DFT results

C2Mg (space group P42/mnm, tetragonal), Cl on the Mg site (Cl_Mg), substitution level 1/16 by DFT (PBEsol) → net spin magnetic moment per cell 1 μ_B, largest single-site spin moment (m_max) 0.285 μ_B
ClMnS2Sb (space group Pnma, orthorhombic), Se on the S site (Se_S) (5-fold site), substitution level 1/16 by r2SCAN+rVV10 (remark: not the ground state) → net spin magnetic moment per cell 40 μ_B, largest single-site spin moment (m_max) 4.495 μ_B
CaCoLa2O6 (space group R-3, rhombohedral), neutral La vacancy (V_La), simulation box of 30 atoms by DFT (r2SCAN) → net spin magnetic moment per cell 6 μ_B
2H-MoS2 (space group P63/mmc), Cu substituting for Mo, 25% Cu by HSE06+D3(BJ) (remark: doubtful) → net spin magnetic moment per cell 0.200 μ_B, largest single-site spin moment (m_max) 0.053 μ_B
Al5GaN6 (space group P3m1, trigonal), C on the N site (C_N) (site 5 of 6), with 5.56% carbon by DFT (PBEsol) (remark: doubtful: the moment doesn't fit the electron count, so bands are partly filled on this k-mesh) → net spin magnetic moment per cell 0.750 μ_B, largest single-site spin moment (m_max) 0.210 μ_B
C3Ca2Na2O9 (space group Amm2, orthorhombic), Cl on the O site (Cl_O) (site 3 of 4), with 11.1% chlorine by mTASK → net spin magnetic moment per cell 1 μ_B, largest single-site spin moment (m_max) 0.354 μ_B
InN3Sc2 (space group Pmmm, orthorhombic), neutral Sc vacancy (V_Sc) (site 2 of 3), simulation box of 48 atoms by DFT (PBEsol) (remark: doubtful: the moment doesn't fit the electron count, so bands are partly filled on this k-mesh) → net spin magnetic moment per cell 1.69 μ_B, largest single-site spin moment (m_max) 0.263 μ_B
Zn2MnPN4 (space group Fmm2), Si substituting for P, 1 in 4 by DFT (PBEsol) (remark: doubtful) → net spin magnetic moment per cell 0.263 μ_B, largest single-site spin moment (m_max) 3.168 μ_B
MgPb3Se2Te2 (space group R3m, rhombohedral), neutral Pb on the Te site (Pb_Te) (next to 6 Pb), simulation box of 32 atoms by DFT (PBEsol) (remark: doubtful: the moment doesn't fit the electron count, so bands are partly filled on this k-mesh) → net spin magnetic moment per cell 1.461 μ_B, largest single-site spin moment (m_max) 0.346 μ_B
CoCu3Ni4 (space group P3m1, trigonal), Ag on the Cu site (Ag_Cu) (next to 3 Co and 9 Cu), with 16.7% silver by hybrid DFT (HSE06) (remark: doubtful: differences from other cells or methods may come from unequal k-meshes, smearings or other settings) → net spin magnetic moment per cell 11.3 μ_B
C4N4PtZn (space group P42/mcm, tetragonal), P on the C site (P_C), substitution level 1/16 by DFT (r2SCAN) → net spin magnetic moment per cell 1.001 μ_B, largest single-site spin moment (m_max) 0.206 μ_B
GeIrMnTi (space group F-43m, cubic), neutral Ge on the Ir site (Ge_Ir), simulation box of 32 atoms by TM → net spin magnetic moment per cell 1 μ_B, largest single-site spin moment (m_max) 0.198 μ_B
Cs2IrO6Pd (space group P-3m1, trigonal), neutral Cs vacancy (V_Cs), simulation box of 30 atoms by DFT (r2SCAN) (remark: not the ground state) → net spin magnetic moment per cell 8 μ_B, largest single-site spin moment (m_max) 1.135 μ_B
MnO2 (space group Fd-3m, cubic), Cr on the Mn site (Cr_Mn), substitution level 1/8 by DFT (PBEsol) (remark: not the ground state) → net spin magnetic moment per cell 22.92 μ_B, largest single-site spin moment (m_max) 2.596 μ_B
Cd3Hg5Te8 (space group Cm), Bi substituting for Te (site 6 of 8), 1 in 16 by DFT (r2SCAN) (remark: doubtful: the moment doesn't fit the electron count, so bands are partly filled on this k-mesh) → net spin magnetic moment per cell 0.665 μ_B, largest single-site spin moment (m_max) 0.149 μ_B
cubic AlAs, neutral As vacancy (V_As), simulation box of 54 atoms by mBJ (remark: doubtful: the moment doesn't fit the electron count, so bands are partly filled on this k-mesh) → net spin magnetic moment per cell 0.750 μ_B, largest single-site spin moment (m_max) 0.030 μ_B
gamma-GeMg2O4, Au on the Ge site (Au_Ge), substitution level 1/8 by DFT (r2SCAN) → net spin magnetic moment per cell 3 μ_B, largest single-site spin moment (m_max) 0.980 μ_B
Br3NbTe (space group P2/c, monoclinic), neutral Nb vacancy (V_Nb), simulation box of 40 atoms by DFT (LDA) (remark: doubtful) → net spin magnetic moment per cell 0.001 μ_B, largest single-site spin moment (m_max) 0.001 μ_B
CuFeO3 (space group R-3, rhombohedral), neutral O vacancy (V_O), simulation box of 40 atoms by DFT (PBEsol) (remark: not the ground state; doubtful: the moment doesn't fit the electron count, so bands are partly filled on this k-mesh) → net spin magnetic moment per cell 21.75 μ_B, largest single-site spin moment (m_max) 2.065 μ_B
CuRhSe4Sn (space group Imma, orthorhombic), Ti on the Rh site (Ti_Rh), substitution level 1/4 by TPSSh (remark: doubtful) → net spin magnetic moment per cell 0.500 μ_B, largest single-site spin moment (m_max) 0.430 μ_B
FeNb2Ta3 (space group Cmmm, orthorhombic), neutral Ta on the Nb site (Ta_Nb), simulation box of 24 atoms by DFT (r2SCAN) (remark: doubtful) → net spin magnetic moment per cell 2.257 μ_B
hexagonal LiO (space group P63/mmc), Hf substituting for Li (site 2 of 2), 1 in 16 by rSCAN → net spin magnetic moment per cell 3 μ_B, largest single-site spin moment (m_max) 0.414 μ_B
CdHgTe2 (space group P3m1, trigonal), Tl on the Hg site (Tl_Hg), substitution level 1/9 by r2SCAN+D3(BJ)-ATM (remark: doubtful) → net spin magnetic moment per cell 0.500 μ_B, largest single-site spin moment (m_max) 0.088 μ_B
BiGaHRb (space group P3m1, trigonal), neutral H vacancy (V_H), simulation box of 36 atoms by BEEF-vdW (remark: doubtful) → net spin magnetic moment per cell 0.500 μ_B, largest single-site spin moment (m_max) 0.076 μ_B